Simulation summary

Crystal, Symmetry, System, Theory, Remark, Formation energy E_f [eV]
NbWMo2Si8, I4/mmm, "neutral W-on-Mo antisite, 24-atom cell, from the pure elements", r2SCAN-L, -, 0.43
In3GaP2As2, #42, "neutral V_P center, 32-atom cell, from the pure elements", HSE06, doubtful: it includes the strain energy of another functional's geometry, 2.90
La2Pd4Ga3Al, #115, "neutral V_Ga center (4-fold site), 30-atom cell, from the pure elements", PET-OMAD-S (machine-learned potential), doubtful: it relaxed to a cell whose proportions differ from the given one's by over 8%, 1.64
Mg7In2, #162, "neutral Mg_In center, 27-atom cell, In-rich", MACE-MPA-0 (machine-learned potential), -, 0.11
SrLaRu2Ge2, P4mm, "neutral Ru vacancy, 24-atom cell, from the pure elements", PET-OMat-S (machine-learned potential), -, 1.32
Sc8As3PTe3, #166, "neutral V_Sc center (5-fold site), 30-atom cell, from the pure elements", r2SCAN+SOC, doubtful: it includes the strain energy of another functional's geometry, 2.18
Ni6HfGe4, #187, "neutral V_Ni center (11-fold site), 33-atom cell, from the pure elements", PET-OMat-S (machine-learned potential), -, 1.05
InCr4NiSe8, #216, "neutral V_Se center (next to 3 Cr and 1 Ni), 28-atom cell, from the pure elements", PBEsol, doubtful, 2.91
Ta2Ru3, #139, "neutral V_Ru center (next to 6 Ru and 8 Ta), 25-atom cell, Ru-rich", r²SCAN, -, 1.81
Ag9Al2Sn, #123, "neutral Sn_Al center, 24-atom cell, from the pure elements", PET-OMAD-S (machine-learned potential), -, 0.34
LiMoOsAl, #216, "neutral Al_Li center, 32-atom cell, from the pure elements", revTPSS, doubtful: it includes the strain energy of another functional's geometry, -0.06
CaPb4S5, #87, "neutral V_S center (next to 2 Ca and 4 Pb), 40-atom cell, from the pure elements", vdW-DF3-opt1, doubtful: it includes the strain energy of another functional's geometry, 3.12